DFT results

compound, space group, case, method, remark, result
an O vacancy near the interface of SiO2 on Si0.75Ge0.25(110) strained to Si, -, "3.4 Å into the amorphous SiO2 from interface 2, at a site bonded to 2 Si", HSE06 hybrid DFT, one site in one model, net spin polarization N↑ − N↓ in charge state 0 0.00 μB; closest Si–Si distance across the vacancy at charge 0 2.41 Å
Cu, Fm-3m, "cleavage fracture on a (111) plane decorated with W_Cu substitutional defects, 4.52 W atoms/nm² (1 per 4 primitive surface cells), charge-neutral supercell, cleaved between atomic layers 2.06 Å apart, W on the relaxed cleavage surface", r2SCAN meta-GGA, -, vacuum work function (of the face with W) 4.86 eV
[Fe(NO3)(OH)(H2O)4]⁺ dissolved in water, -, "octahedral, sextet, ligand bound by 1 O; ligand, in any protonation state: nitrate", ωB97M-V/SMD//B3LYP-D4 with no outer waters, a structure keeps a stray imaginary mode, HOMO energy level (E_HOMO) -10.800 eV; LUMO energy (may be a diffuse state) -1.453 eV; solvation energy ΔE_solv in implicit solvent -429.7 kJ mol⁻¹; μ (center-of-mass origin) 21.34 D
polar orthorhombic (Pca21) ZrO2 with Tb on 6.25% of the cation sites and compensating vacancies on 1.56% of the O sites, -, "stress-free, one quasi-random Zr30Tb2O63 cell, single domain, axis 1 the long one and 3 along the polarization as counted from fluorite", r²SCAN+rVV10, -, "e33 (clamped-ion) 0.61 C/m²; e33 − e33^(0), with e33^(0) the clamped-ion term -1.84 C/m²; clamped-ion component C33 of the elastic tensor 421 GPa"
"SiHCl3 on p(2×2)-O/Ir(111), 0.25 ML O in fcc hollows", -, "coverage 0.98 per nm², reacted: split into SiCl2 (on Ir and O), H (on O) and Cl (on Ir), 1 Si-H and 1 Si-Cl bonds opened", rev-vdW-DF2, not checked against measurements; other products may be lower, E_ads for reactive adsorption from the gas phase (negative if exothermic) -2.81 eV
dissociation of adsorbed HCOOH into adsorbed CHOH and O on Cl-precovered Mo(110) (8.9 Cl atoms per nm²), -, slab area 1.12 × 10⁻¹⁴ cm² per cell, rev-vdW-DF2, "this method missed its lab check on clean surfaces' barriers; the layer rearranges into a higher form than its reference, and a lower one may exist; it binds differently on the clean surface", "coverage-induced shift of the transition-state energy from its clean-surface value, both relative to the gas phase 1.57 eV"
H2 on a-Al2O3 with 7.2 F per nm², -, "not dissociated, surface concentration 0.90E14 cm-2", ωB97M-V//r²SCAN+rVV10, "not checked against measurements; one small patch, and a learned potential made the glass; the surface is metastable, as it has a lower form", binding energy to the surface (negative if bound) -0.19 eV
reaction MoF5* + SiI3* → MoF4* + SiFI3* on the Si-terminated tetragonal MoSi2(112) surface, -, -, rev-vdW-DF2, this method puts whole depositions too far uphill; an adsorbate has partly split, ΔE of reaction with adsorbates at infinite separation -0.68 eV
clean (100) surface of silicon with p(2×2) ordering of buckled dimers, -, "surface Si atom (bonded to 3 Si, and to N of the adsorbate; 0.4 Å below the adsorbate-free surface's top heavy atom; one of 2 alike) beside intact adsorbed HfCp(NMe2)3, adsorbed at a surface density of 0.85 × 10¹⁴ per cm²", HSE06 ΔSCF on r²SCAN+rVV10 geometries, "its lab check passed, but had no case like this; partly dissociated, with a bond stretched by over 18%", Si 2p3/2 XPS peak position on a binding-energy scale zeroed at the adsorbate-free surface's vacuum level and calibrated with one measured line 104.83 eV; Si 2p3/2 binding energy shift relative to the substrate peak 0.54 eV
CH2I⁺ + CH3⁻ channel in the electron-impact ion-pair dissociation of gas-phase C2H5I, -, parent molecule: iodoethane, B2GP-PLYP-D3(BJ)//ωB97X-D3(BJ), not checked against measurements, "E_th (thermochemical, 0 K) 12.08 eV"
amorphous InGaZnO4 (cooled at 270 K/ps), -, "In atom (bonded to 4 O; to 5 O without the defect; 2.65 Å from the defect) at an O vacancy (charge +2; the missing O was bonded to 2 In and 1 Ga; nearest metals In at 2.6 Å, In at 2.6 Å, Zn at 2.8 Å, In at 2.9 Å and Ga at 3.1 Å)", r2SCAN meta-GGA, "such values missed their lab check, which had only other elements; a learned potential made the glass", C_Q (e²qQ/h) of ¹¹⁵In 535 MHz; η_Q 0.04
"α-SiO2(0001) (quartz, bare siloxane termination + 3.5 adsorbed HF per nm²)", -, "periodic surface cell, 1.44 nm² in area", r²SCAN+rVV10, "a rebuilt layer, which a real surface needn't reach", "⟨q_Bader⟩, added H, CN_O = 1 0.63 e; mean H-O bond length for added H bonded to 1 O 0.961 Å"
amorphous In-Zn oxide (In:Zn = 1:1), -, "In atom (bonded to 5 O; 3.89 Å from the defect) at an O vacancy (charge 0; the missing O was bonded to 1 In and 3 Zn; nearest metals Zn at 1.4 Å, Zn at 1.8 Å, Zn at 1.9 Å, In at 2.3 Å and Zn at 3.0 Å)", HSE06 on r²SCAN geometries, "such values missed their lab check, which had only other elements; a learned potential made the glass", C_Q (e²qQ/h) of ¹¹⁵In -333 MHz
adsorbed HCN on Si-terminated tetragonal WSi2(112), -, -, rev-vdW-DF2, the surface itself rearranges, zero-point energy change on adsorption (ΔZPE) 0.09 eV; net charge of the adsorbed species by Bader analysis -2.13 e; ΔΦ upon adsorption (1 adsorbate per 1.24 nm²) -0.17 eV; highest unscaled harmonic adsorbate frequency ω_max 3027 1/cm
"P21/c HfO2 with 12.5% of the cations replaced by La, charge-balanced by O vacancies at 3.12% site concentration", -, "0 GPa, Hf28La4O62 quasirandom supercell, single configuration", r²SCAN+rVV10, -, monoclinic angle β 98.4 °; volume per cation site 35.66 Å3
single H trapped at an O vacancy in amorphous In–Ga–O with an In:Ga cation ratio of 1:2, -, "charge state +1, H bonded to two Ga atoms (1.70 and 1.79 Å), closest O 2.54 Å away from H", r2SCAN meta-GGA, a learned potential made the glass; this method's wavenumbers just missed their lab check, highest H vibrational frequency in the harmonic approximation 1514 1/cm; Bader atomic charge of H -0.50 e
reaction Rh(EtCp)(cod)(g) + 15 O2(g) → Rh(s) + 15 CO2(g) + 21/2 H2(g), -, "cod: 1,5-cyclooctadiene", ωB97M(2) with measured sublimation enthalpies, the same calculation in ωB97M-V missed its lab check, reaction enthalpy ΔH at T = 298 K -61.23 eV
gas-phase dissociative electron attachment e⁻ + AlCl3(SMe2) → AlCl2(SMe2) + Cl⁻, -, -, B2GP-PLYP-D3(BJ)//ωB97X-D3(BJ), not checked against measurements, "E_th (thermochemical, 0 K) 1.72 eV"
"CO/RuSi(110) (CsCl-type, Ru/Si-terminated)", -, -, optB88-vdW//rev-vdW-DF2, the same calculation in rev-vdW-DF2 missed its lab check on binding energies, free energy of adsorption with harmonic vibrational contributions at 200 °C and 10 Pa -0.56 eV; free energy of adsorption with harmonic vibrational contributions at 300 °C and 10 Pa -0.33 eV; free energy of adsorption with harmonic vibrational contributions at 400 °C and 10 Pa -0.10 eV
gas-phase dissociative electron attachment e⁻ + SnH3(OiPr) → SnH3 + OiPr⁻, -, -, CCSD(T)//ωB97X-D3(BJ), not checked against measurements, "E_th (thermochemical, 0 K) 1.62 eV"
Ge, Fd-3m, "Li interstitial at the (111) intrinsic stacking fault, charge state +1", r²SCAN (VASP), not checked against measurements; the reference site may not be converged, minimum segregation energy over the fault sites (E_seg < 0 when bound) -0.110 eV
clean tungsten (110) surface, -, "ordered monolayer of the amine C18H39N (R-NH2 → RNH2*, R = octadecyl), molecular coverage 4.72 nm⁻², 1 per periodic cell", rev-vdW-DF2, not checked against measurements, reaction energy per molecule relative to the uncoated surface and gas-phase molecules (negative = favorable) -2.58 eV; area-normalized reaction energy with respect to the uncoated substrate and the vapor (negative values favorable) -12.2 eV/nm²; φ (uncoated substrate) 5.07 eV
atomic H adsorbed on Ru(0001) precovered with 1.3 PhEt per nm², -, "1.59 nm² cell, PhEt: ethylbenzene", rev-vdW-DF2, -, net charge of the adsorbed species by Bader analysis -0.27 e; adsorption-induced work function change -0.01 eV; highest unscaled harmonic adsorbate frequency ω_max 1099 1/cm
gas-phase dissociative electron attachment e⁻ + TiCp(NH2)3 → Ti(NH2)3⁻ + Cp, -, -, r²SCAN-D4//ωB97X-D3(BJ), not checked against measurements; a ground state's spin is unsure, "E_th (thermochemical, 0 K) 3.47 eV"